## AgPbRu2O7 (Imma)
PBEsol results
volume: 11.8 Å³/atom

## MnFe3AuN4 (Cm)
r2SCAN results
formation energy: -0.09 eV atom⁻¹